{"compound": "diamond cubic tin", "system": "Lu on a lattice site, with 6.25% lutetium", "method": "GGA-PBEsol", "DOS within ~0.4 eV of E_F [states/eV per atom]": 0.356}